{"compound": "MnPtSe2S2", "space_group": "Cm", "system": "1 + 1 superlattice", "method": "rMGGAC", "net magnetic moment μ [Bohr magnetons per atom]": 0.5}
{"compound": "Ca₄CdPb₂", "space_group": "#166", "method": "WC", "formation energy per atom [eV/atom]": -0.6}